Simulation summary

Formula & System & Theory & Remark & Result \\
\hline
bare NiSi(010), in the setting Pnma, whose b is the shortest axis & surface Ni atom (bonded to 4 Si, and to C and Co of the adsorbate; 0.1 Å above the adsorbate-free surface's top heavy atom) beside intact adsorbed CoCp(CO)2, coverage 0.89 per nm² & r2SCAN on r2SCAN+rVV10 geometries & the thin slab distorts; the surface is metastable, as it has a lower form; partly dissociated, with a bond stretched by over 18% & Bader charge of Ni (ground state) -0.34 e; Bader charge of Ni (with the core hole, counting its charge) 0.01 e \\
bare Ni(111) & surface Ni atom (bonded to 2 H and 9 Ni; 0.1 Å above the adsorbate-free surface's top heavy atom) beside the adsorbed product of the step H2 → H* + H* (H2 dissociates at a bond to H), coverage 1.20 per nm² & r2SCAN on r2SCAN+rVV10 geometries & the product may have lower forms & Bader charge of Ni (ground state) 0.10 e; Bader charge of Ni (with the core hole, counting its charge) 0.26 e; local spin moment of Ni (ground state) 0.43 μB; local spin moment of Ni (with the core hole) -0.03 μB \\